Task: estimate the a mean-field microkinetic model on rev-vdW-DF2 (worse than guessing on published processes) result for the NiSi film grown by thermal ALD from sequential Ni(CH2CHCH2)2 and SiH4 exposures, in that order, on Ni/Si-terminated NiSi(111) (doses: 10 Pa for 2 s then 100 Pa for 10 s, with 5 s purges) (remark: this model missed its lab check; growth from the precursor alone may be false; the model has no sink for the precursor's carbon, so any that stays limits growth; no growth of NiSi, with solid C favoured; that may be false, as this functional puts deposition too far uphill).
Answer: net per-cycle Ni growth at 100 °C 0.00 atoms/nm², net per-cycle Si growth at 100 °C 0.00 atoms/nm², net per-cycle Ni growth at 200 °C 0.043 atoms/nm² and net per-cycle Si growth at 200 °C 0.043 atoms/nm²

Task: estimate the LAK on r²SCAN geometries result for a Zn atom (neighbours O at 1.95, 2.01, 2.04 and 2.05 Å; nearest metal Zn at 2.78 Å; 2.26 Å from the defect) at an O vacancy holding one H (charge 0; as H on metal; the missing O was bonded to 1 In and 2 Zn; nearest metals In at 1.7 Å, Zn at 2.2 Å, Zn at 2.5 Å, Zn at 2.6 Å and Zn at 3.1 Å) in amorphous In-Zn oxide (In:Zn = 1:5) (remark: not checked against measurements; a learned potential made the glass; the isotropic part lacks core polarization; this form is never the stable one in HSE06).
Answer: Fermi contact term a_iso for ⁶⁷Zn -4.1 MHz, ⁶⁷Zn hyperfine tensor eigenvalue closest to zero -3.9 MHz, ⁶⁷Zn hyperfine coupling Ayy (intermediate-magnitude principal value) -4.0 MHz and principal ⁶⁷Zn HFCC (largest in magnitude) -4.5 MHz

Q: What does DFT-r2SCAN give for an In atom (bonded to 4 O; to 5 O without the defect; 2.46 Å from the defect) at an O vacancy (charge +2; the missing O was bonded to 2 In and 1 Ga; nearest metals Ga at 2.1 Å, In at 2.5 Å, In at 2.5 Å, Ga at 2.6 Å and Ga at 3.3 Å) in a-InGaZnO4 (remark: not checked against measurements; a learned potential made the glass; without the cell's charged background, about 0.2 eV higher per unit of positive charge; with the core hole its sign may differ)?
A: The In 1s binding energy shift in the initial-state approximation, relative to the In mean in the pristine film is 0.56 eV and the initial-state In 1s core-level binding energy shift relative to the same atom in the defect-free structure is 0.36 eV.

Task: estimate the ωB97M-V//r²SCAN+rVV10 result for SiH3(NMe2) adsorbed on amorphous HfO2 with 6.7 F per nm² (coverage 0.84 per nm², intact) (remark: not checked against measurements; one small patch, and a learned potential made the glass; the surface is metastable, as it has a lower form).
Answer: electronic adsorption energy ΔE_ads, exothermic negative -1.45 eV

Task: estimate the ωB97X-D3(BJ) result for the reactant complex of the gas-phase protolysis ScCl3 + HN(CH3)2 → Sc(N(CH3)2)Cl2 + HCl (singlet).
Answer: H-Cl bond distance (bond that forms during the reaction) 3.45 Å and Mayer bond order of the new H–Cl bond made by the reaction 0.00

Task: estimate the PBE0-D3(BJ)//ωB97X-D3(BJ) result for the gas-phase ion-pair formation e⁻ + GaMe2F → GaMe2⁺ + F⁻ + e⁻ (remark: not checked against measurements).
Answer: 0 K thermochemical threshold energy 8.35 eV

Q: What does PBE0-D3(BJ)/SMD//B3LYP-D4 with 12 explicit outer waters give for the substitution step from [WO3(OH)]⁻ to [WO2(O2)(OH)]⁻ in water (H2O2 consumed, H2O released) (ligand, in any protonation state: peroxide) (remark: not checked against measurements, and ωB97M-V/SMD's mean absolute error on binding constants is 1.8 log units)?
A: The base-10 logarithm of the equilibrium constant at 25 °C is 3.0.

Task: estimate the rev-vdW-DF2 result for the reaction TiCl4* → TiCl3* + Cl* on Al-terminated γ-TiAl(110) (remark: this method puts whole depositions too far uphill).
Answer: ΔrE for separately adsorbed species 0.47 eV